Calculated properties

DFT-LDA gives yttrium on the molybdenum site in AlB2-type MoB2 (substituted fraction x = 1/8) an average DOS within approximately ±0.4 eV of the Fermi level of 0.444 states/eV per atom.

vdW-DF3-opt1 gives Zr3AlO (Cmcm, No. 63) an average DOS within approximately ±0.4 eV of the Fermi level of 0.622 states/eV per atom.

r2SCAN meta-GGA gives a neutral gold-on-nickel antisite defect in Ni4AuS8 (F-43m, No. 216) (supercell size: 26 atoms) an average DOS within approximately ±0.4 eV of the Fermi level of 0.534 states/eV per atom.

SCAN gives tungsten on the zirconium site in C15 ZrCo2 (substituted fraction x = 1/8) an average DOS within approximately ±0.4 eV of the Fermi level of 1.253 states/eV per atom.

HSE06 hybrid DFT gives P substituting for S (next to 3 Al and 1 Zn) in ZnAl5S8 (F-43m) (1 in 32) an average DOS within approximately ±0.4 eV of the Fermi level of 0.135 states/eV per atom.

HSEsol predicts that lead on the silicon site (9-fold site) in alpha-Ta5Si3 (8.33% Pb-doped) has an average DOS within approximately ±0.4 eV of the Fermi level of 0.299 states/eV per atom.

HSE06 hybrid DFT predicts that ordered YNiAl0.5Ga1.5 (Cm, No. 8) has an average DOS within approximately ±0.4 eV of the Fermi level of 0.334 states/eV per atom, a GH of 57.06 GPa, an E_VRH of 143.3 GPa, a Γ-point frequency of the computational cell's topmost phonon branch of 321.6 cm^-1, an alloy formation enthalpy from the Cmcm parent compounds YNiGa2 and YNiAl2 of -1.044 meV per atom and a Poisson's ratio (Voigt–Reuss–Hill average) of 0.256.

HISS predicts that aluminum on the zinc site (next to 8 Hf, 1 Pt and 5 Zn) in Hf5PtZn4 (P4/mmm, No. 123) (substituted fraction x = 1/16) has an average DOS within approximately ±0.4 eV of the Fermi level of 0.407 states/eV per atom.

r2SCAN meta-GGA gives Au substituting for Ni (site 1 of 2) in Co7PdNi2 (P3m1) (25% Au) an average DOS within approximately ±0.4 eV of the Fermi level of 0.758 states/eV per atom, a spin polarisation in the vicinity of the Fermi level of -64.09 %, a net spin magnetization integrated over the cell of 28.38 Bohr magnetons and a max. atomic spin moment ms of 1.999 Bohr magnetons.

DFT-LDA gives Cr4AgZnSe8 (I-4m2, No. 119) an average DOS within approximately ±0.4 eV of the Fermi level of 0.339 states/eV per atom, a spin polarisation in the vicinity of the Fermi level of 71.15 % and a max. atomic spin moment ms of 3.240 Bohr magnetons.

TM predicts that cadmium on the aluminum site (12-fold site) in CoAg2Al2 (I4mm, No. 107) (substituted fraction x = 1/10) has an average DOS within approximately ±0.4 eV of the Fermi level of 0.441 states/eV per atom, a spin polarisation in the vicinity of the Fermi level of -15.76 % and a max. atomic spin moment ms of 0.857 Bohr magnetons.

r2SCAN meta-GGA predicts that nitrogen on the oxygen site (site 1 of 2) in Nb4O5 (P42/nmc, No. 137) (5% N-doped) has an average DOS within approximately ±0.4 eV of the Fermi level of 0.327 states/eV per atom.

DFT-LDA gives gallium on the platinum site (site 1 of 3) in Pt5Ni4Cu (P4/mmm, No. 123) (20% Ga-doped) an average DOS within approximately ±0.4 eV of the Fermi level of 1.178 states/eV per atom, a spin polarisation in the vicinity of the Fermi level of -18.40 %, a net spin magnetization integrated over the cell of 2.102 Bohr magnetons and a max. atomic spin moment ms of 0.611 Bohr magnetons.

r2SCAN meta-GGA gives Pt3In8Ga (Pm-3m, No. 221) an average DOS within approximately ±0.4 eV of the Fermi level of 0.320 states/eV per atom.

r2SCAN meta-GGA predicts that Au substituting for Pt in Pt2B (P63/mmc) (1 in 16) has an average DOS within approximately ±0.4 eV of the Fermi level of 0.435 states/eV per atom.

AM05 predicts that nickel on the cobalt site in V6RhCo (Pm-3, No. 200) (substituted fraction x = 1/4) has an average DOS within approximately ±0.4 eV of the Fermi level of 1.053 states/eV per atom.

r2SCAN meta-GGA predicts that lanthanum on the tantalum site in Heusler TaCo2Al (substituted fraction x = 1/8) has an average DOS within approximately ±0.4 eV of the Fermi level of 0.313 states/eV per atom, a spin polarisation in the vicinity of the Fermi level of 75.47 %, a net spin magnetization integrated over the cell of 14.02 Bohr magnetons and a max. atomic spin moment ms of 1.158 Bohr magnetons.

r2SCAN meta-GGA predicts that NbMoCo5Pt (P1, No. 1) has an average DOS within approximately ±0.4 eV of the Fermi level of 0.654 states/eV per atom, a spin polarisation in the vicinity of the Fermi level of -10.63 % and a max. atomic spin moment ms of 1.203 Bohr magnetons.

MS-PBEl predicts that Ba4Pd2Au (R-3m, No. 166) has an average DOS within approximately ±0.4 eV of the Fermi level of 0.592 states/eV per atom.

r2SCAN meta-GGA gives a neutral Zn-on-Al antisite in Ag3Zn3Al (P63/m) (28-atom cell) (remark: doubtful) an average DOS within approximately ±0.4 eV of the Fermi level of 0.224 states/eV per atom.

HISS gives Pd13Ni2 (P-1, No. 2) an average DOS within approximately ±0.4 eV of the Fermi level of 0.407 states/eV per atom, a spin polarisation in the vicinity of the Fermi level of -58.83 % and a max. atomic spin moment ms of 1.597 Bohr magnetons.

AM05 gives arsenic on the silicon site (next to 3 Ru, 4 Sc and 2 Ti) in Sc2TiRu3Si3 (Cm, No. 8) (substituted fraction x = 1/9) an average DOS within approximately ±0.4 eV of the Fermi level of 0.449 states/eV per atom.

HSE06 hybrid DFT gives a neutral missing hafnium atom (6-fold site) in Hf3Co4Si4 (Immm, No. 71) (supercell size: 33 atoms) an average DOS within approximately ±0.4 eV of the Fermi level of 0.433 states/eV per atom.

optPBE-vdW gives lead on the indium site in Ca2Cu3InGa4 (P-4m2, No. 115) (substituted fraction x = 1/4) an average DOS within approximately ±0.4 eV of the Fermi level of 0.383 states/eV per atom.